Compound & Space group & Method & Reflectance dip wavelength [nm] & dip reflectance [%] \\
\hline
IrRu2Zr3 & P4/mmm & DFT-r2SCAN & 510 & 45 \\